DFT results

compound  symmetry  case  functional  remark  result  lab value
Ruddlesden-Popper Rb3Cd2Cl7  -  -  HISS+SOC  -  calculated bandgap energy 4.58 eV  -
Ga3BNAs3  Amm2  -  PBEsol  -  lowest optical-branch frequency at the BZ center (negative for an imaginary mode) 70.94 cm-1  -
Si5Sn  P3m1  -  GFN1-xTB (tight binding)  -  VRH shear modulus G 35.72 GPa; Hill Young's modulus EH 92.59 GPa; elastic stiffness coefficient c11 125.5 GPa; elastic stiffness coefficient c12 50.97 GPa; elastic stiffness coefficient c13 44.50 GPa; elastic stiffness coefficient c33 152.0 GPa  -
Mg2CuSi2  P4/mbm  -  PBEsol  -  electronic DOS in a window of about ±0.2 eV centered on the Fermi energy 0.377 states/eV per atom  -
Ba2Tl2O5  Ima2  +2.4% biaxial strain in the (001) plane  PET-MAD-S 1.6 (machine-learned potential)  without LO-TO splitting  highest optical phonon frequency at Γ 604 cm-1  -
Hf5In  P4/mmm  on the lattice of Nb5In  r2SCAN+SOC  -  electronic DOS in a window of about ±0.2 eV centered on the Fermi energy 1.107 states/eV per atom  -
Ir5Tl  Cmmm  on the lattice of Pt5Tl  HSE06  -  lowest optical-branch frequency at the BZ center (negative for an imaginary mode) -113.0 cm-1  -
antiperovskite Ca3SnO  Pm-3m  +2.25% biaxial strain in the (110) plane  HSE06  without LO-TO splitting  highest optical phonon frequency at Γ 282 cm-1  -
GaAl4Sb5  I-4  -  PET-MAD-S 1.6 (machine-learned potential)  without LO-TO splitting  highest optical phonon frequency at Γ 307 cm-1  -
CuBaF3  Pm-3m  -  LDA  -  electronic DOS in a window of about ±0.2 eV centered on the Fermi energy 0.239 states/eV per atom  -
Y2Co2Te  P-6m2  -  MACE-MPA-0 (machine-learned potential)  -  VRH shear modulus G 33.17 GPa; Hill Young's modulus EH 86.89 GPa; elastic stiffness coefficient c11 118.6 GPa; elastic stiffness coefficient c12 62.76 GPa; elastic stiffness coefficient c13 47.91 GPa; elastic stiffness coefficient c33 130.8 GPa  -
Cs2OsO2F4  C2/m  +1.2% uniaxial strain along [001]  PBEsol  -  lowest optical-branch frequency at the BZ center (negative for an imaginary mode) 49.99 cm-1  -
Ga2GeTe4  C2/m  -  MACE-MPA-0 (machine-learned potential)  without LO-TO splitting  highest optical phonon frequency at Γ 219 cm-1  -
VGaF6  R-3  -  r²SCAN  -  lowest optical-branch frequency at the BZ center (negative for an imaginary mode) 137.0 cm-1  -
La2AgIn3  P3m1  at 3 GPa  PBEsol  without LO-TO splitting  highest optical phonon frequency at Γ 168 cm-1  -
Bi2OTe2  C2/m  -  HSE06+D3(BJ)  -  calculated bandgap energy 0.43 eV  -
BaAg2Br8  I422  -  PBEsol  -  lowest optical-branch frequency at the BZ center (negative for an imaginary mode) 33.80 cm-1  -
B2 CoSi  -  -0.5% uniaxial strain along [001]  r²SCAN  -  V/N 10.5 Å3/atom  -
CsKS  R-3m  -  PET-OMAD-S (machine-learned potential)  -  lowest optical-branch frequency at the BZ center (negative for an imaginary mode) 46.42 cm-1  -
AuAgCu  I4mm  -  HSE06  -  calculated bandgap energy 0.00 eV  -
SrHfPd2  P4/mmm  -  SevenNet-l3i5 (machine-learned potential)  -  formation enthalpy -0.63 eV per atom  -
Bi2OSe2  Cmc2_1  -  PBEsol  doubtful  static dielectric constant ε0 62.9  -
Ba2InPO6  Fm-3m  on the lattice of Ba2InSbO6  HSE06  -  calculated min. direct gap 0.587 eV  -
1T-HfS2  P-3m1  -  PBE0  -  calculated bandgap energy 2.71 eV  band gap = 2.0 eV (indirect)
MnSnNi10  C2/m  -  r2SCAN+rVV10  -  magnetization M 0.75 Bohr magnetons per atom  -
CaLa2SnC  P4/mmm  -  LDA  -  electronic DOS in a window of about ±0.4 eV centered on the Fermi energy 0.365 states/eV per atom  -
AgAuCuTaTe4  P222  -  PBEsol  -  formation enthalpy -0.19 eV per atom  -
NaYRuH6  F-43m  -  HSE06  -  Poisson's ratio (Hill) 0.218; vL (polycrystal) 5.672 km/s; polycrystalline transverse sound velocity 3.405 km/s; θD from the mean sound velocity 530.6 K  -
V2AlC MAX phase  P63/mmc  -1% biaxial strain in the (10-10) plane  HSE06  -  V/N 11.4 Å3/atom  -
NiCu6Zn  P4/mmm  -  PBEsol  -  bulk modulus K 168 GPa  -
SbNO  P32  -  r²SCAN  -  V/N 16.8 Å3/atom  -
Zr3TaC2N2  R-3m  -  r²SCAN  -  lowest optical-branch frequency at the BZ center (negative for an imaginary mode) 111.8 cm-1  -